Calculated properties

ScNb2B4 (Immm), (010) surface, 8.4 Å slab by vdW-DF3-opt2 (remark: doubtful: it includes the strain energy of another functional's geometry) => specific surface energy 3.99 J/m2
Hf4NiSn (P4/mcc), (101) surface, 4.2 Å film by HSE06 (remark: doubtful: it includes the strain energy of another functional's geometry) => specific surface energy 1.67 J/m2
HfZr4C5 (C2/m), neutral O interstitial, 30-atom cell by r²SCAN+rVV10 => density of states within about 0.4 eV of the Fermi energy 0.151 states/eV per atom
SnSi6CGe6 (P1) by GFN1-xTB (tight binding) => density of states within about 0.4 eV of the Fermi energy 0.097 states/eV per atom
Ba4CaMg3Ge4 (Pm) by HSE06 => theoretical band gap 0.42 eV
AuInTe2, neutral Au vacancy in a sheet, 32-atom cell by r2SCAN => VBM depth below vacuum 5.41 eV
Zn2GeSe4 (I-42d) by HSE06 => density 5.115 g cm⁻³, mean distance to the closest neighbouring atom 2.397 Å, cell parameter a 8.833 Å, c-axis lattice parameter 8.642 Å, avg. distance from Ge to its 4 NNs 2.372 Å
Sr3Mg3Ga8 (C2/m), Sn substituting for Ga (5-fold site), 1 in 16 by LDA => density of states within about 0.4 eV of the Fermi energy 0.340 states/eV per atom